First-principles data

SrNb2S6 (C2/m)
functional: r²SCAN
ρ: 3.325 g/cc
average nearest-neighbour interatomic distance: 2.386 Å
unit-cell edge length a: 11.93 Å
length of lattice vector b: 4.677 Å
unit-cell edge length c: 9.115 Å
cell angle beta (conventional cell): 113.8 °

Ba2CoIr3Cu2 (Pm)
functional: HSE
net magnetic moment μ: 0.34 Bohr magnetons per atom

C3Si5 (R3m)
functional: GGA-PBEsol
DOS near E_F (about ±0.2 eV): 0.197 states/eV per atom

GeHfO3 (P21/m)
functional: WC
remark: doubtful: it includes the strain energy of another functional's geometry
ΔH_f: -2.60 eV atom⁻¹

Li2ThGeSe2S2 (P2/m)
functional: HSE
ΔH_f: -1.30 eV atom⁻¹

K2ThCu2S4 (C2/m)
functional: GGA-PBEsol
remark: doubtful
static relative permittivity: 11.6

La2AsTe (R-3m), +1% biaxial strain in the (11-20) plane, other dimensions held
functional: DFT-LDA
theoretical band gap: 0.00 eV

CaHe2TiF6 (Fm-3m)
functional: r²SCAN
lowest optical phonon frequency at Γ (imaginary shown as negative): 48.82 1/cm
average high-frequency dielectric constant: 2.090
long-wavelength index of refraction (isotropic average): 1.446
linear birefringence (e-ray index minus o-ray index): 0.000

VSn3 (I4/mmm)
functional: HSE
atomic volume: 23.5 A^3/atom

CdPbAs2 (P-4m2)
functional: GGA-PBEsol
Debye characteristic temperature from elastic data: 176.6 K

Hf2Sn (I4/mmm)
functional: DFT-LDA
DOS near E_F (about ±0.2 eV): 0.508 states/eV per atom
mean carrier speed at the Fermi energy: 3.263 10⁵ m/s

BaNiSn2Ge (I4mm)
functional: GGA-PBEsol
remark: without LO-TO splitting
highest-frequency Γ mode without LO–TO splitting: 224 1/cm